First-principles data

Calculations on C$_{2}$N$_{4}$O$_{4}$Se$_{3}$ [C2/c, No. 15] with r2SCAN+D3(BJ) yield a mean atomic volume of 16 Å³ per atom. Calculations on Sc$_{2}$GeSe$_{4}$ [P1, No. 1] (ordered P1 structure with 61% unlike-atom pairs) with HSE06 hybrid DFT yield a mean atomic volume of 24 Å³ per atom.